Simulation summary

* interstitial H near the interface of amorphous Al2O3 on amorphous SiO2, 3.5 Å into the amorphous SiO2 from interface 2, bonded to 1 O at charge +1, bonded to 2 Al at charge -1: HISS (remark: one site in one model; shallow levels aren't counted; its depth differs with its charge) stable charge with the Fermi level at the VBM of amorphous Al2O3 1 e, stable charge with the Fermi level at the CBM of amorphous Al2O3 -1 e